Calculated properties

At the DFT-r2SCAN level, monoclinic Na₆Bi₂Mg₂HgCdO₁₂ (P2) shows a density of 6.18 g/cm³, an energy above competing phases of 22 meV/atom and a cohesive energy of 3.73 eV/atom. At the DFT-PBEsol level, orthorhombic Nd₂MgO₃ (Immm) shows a formation energy of -2.72 eV per atom.